First-principles data

Q: What does PBEsol give for germanium-site arsenic (AsGe) in Rh₃BaGe₂ (space group P6/mmm) (1/12 substitution)?
A: The density of states within about 0.4 eV of the Fermi energy is 0.351 states/eV per atom.